We ran DFT-r2SCAN on YPtAl2 (space group Cmcm) and found that its unscreened plasma energy of the conduction electrons is 4.06 eV, its lowest of the three principal unscreened plasma energies is 3.09 eV, its lowest bulk plasmon energy is 15.44 eV, its quasi-static Q_LSPR (−ε_1/ε_2) at 633 nm is 0.06, its solar absorptance of an opaque sample is 45 % and its daylight transmission at 10 nm thickness is 23 %. We ran r2SCAN+U on VP2O7 (space group P21/c) and found that its avg. Bader charge (V) is 2.37 e, its avg. Bader charge (P) is 3.91 e and its avg. Bader charge (O) is -1.46 e. We ran DFT-r2SCAN on Fr2TlScF6 (space group Fm-3m) and found that its r2SCAN gap without SOC is 5.56 eV. When ZrRhSn (space group P-62c) is calculated with DFT-r2SCAN, the K_0 is 155 GPa.